First-principles data

lead at the Σ5 (210)[001] symmetric tilt grain boundary in fcc aluminum, Al-site substitution, d = 2.0 Å from the GB plane, GB area per solute 0.89 nm²; DFT (r2SCAN) (remark: this method missed its lab check); segregation energy from a substitutional site in bulk Al (negative if bound): -0.92 eV